V2GaC in P63/mmc, Al substituting for Ga, 1 in 8 by DFT (LDA) (remark: doubtful: it includes the strain energy of another functional's geometry) => ΔE_sub 0.09 eV
Al4W in Cm, In_Al (site 2 of 7), 1 out of 24 by optB88-vdW (remark: doubtful: it includes the strain energy of another functional's geometry) => ΔE_sub 1.22 eV
tantalum(V) oxide in Cmmm, Au_Ta, 1 out of 8 by r²SCAN+D3(BJ)-ATM => ΔE_sub 13.13 eV
AlSiTa4 in I422, Mo_Ta, 1 out of 16 by DFT-r2SCAN => ΔE_sub 0.44 eV
Cd3S3TeZn in R3m, Cl_Te, 1 out of 4 by DFT-PBEsol => ΔE_sub -0.22 eV
ordered In0.125Ga0.875P in Amm2, As_P (site 3 of 4), 1 out of 16 by PET-OMat-S (machine-learned potential) => ΔE_sub 0.20 eV
stannite copper cadmium germanium selenide, Na_Cd, 1 out of 4 by MACE-MPA-0 (machine-learned potential) => ΔE_sub -0.59 eV
GaLa in C2/c, Sn_Ga, 1 out of 14 by DFT-PBEsol => ΔE_sub -0.48 eV